Computed values

According to GGA-PBEsol, orthorhombic TaNb3AsBi3 in Pmm2 has a bulk modulus B of 133 GPa. At the HSE06 level, tetragonal Ag3GeS4 in I-42m shows a bulk modulus B of 58 GPa. At the MACE-MPA-0 (machine-learned potential) level, tetragonal CrAg8 in I4/mmm shows a bulk modulus B of 87 GPa. According to GGA-PBEsol, trigonal LiYSeTe in P3m1 has a bulk modulus B of 37 GPa.